{"compound": "CTa2", "space_group": "P-3m1", "system": "substitutional lithium impurity at the tantalum site, rich limits from the elemental reference phases or the onset of spontaneous vacancy formation, neglecting secondary compound phases", "method": "optB86b-vdW on r2SCAN geometries", "remark": "not checked against measurements", "dissolution energy of Li from bulk Li (Ta-rich) [eV]": 2.98, "dissolution energy of Li from bulk Li (C-rich) [eV]": 1.98}